Simulation summary

Formula; Symmetry; Functional; Result
sodium yttrium titanium oxide (NaYTiO4); Pnma, #62; r2SCAN; "crystallographic density D_x 4.58 g cm⁻³; signed distance to the hull of all other phases (positive above) 51 meV/atom; cohesive energy 6.26 eV/atom"
HgBaTeS; Cmc2_1, #36; vdW-DF-cx; magnetic moment 0.00 μB/atom
MgZrRhTl; F-43m; HSE06; computed minimum direct band gap 1.59 eV
LiIrPtGa intermetallic; F-43m, #216; PBEsol; magnetic moment 0.00 μB/atom
Ga2K2As2O7; Imm2, #44; r2SCAN; "m*_DOS,e 2.71 mₑ; lightest principal electron mass 0.95 mₑ; electron effective mass in the heaviest direction 6.48 mₑ; energy separation to the next conduction band at the CBM 0.94 eV; hole DOS mass 7.27 mₑ; hole effective mass in the lightest direction 0.84 mₑ"
CsSbO2; C2/c, #15; HSE06; "computed minimum direct band gap 3.41 eV; crystallographic density D_x 4.80 g cm⁻³; signed distance to the hull of all other phases (positive above) -55 meV/atom"
WSBr4; I4; r2SCAN+D4, at 0 K, by one route; spontaneous electric polarisation (P_s) 50.2 μC cm⁻²
Mg2TeI2; R-3m, #166; phonons at Γ and the response to a field (r2SCAN+rVV10); "total (electronic + ionic) dielectric constant passed to AMSET 10.6; effective energy of the polar optical phonons 32 meV"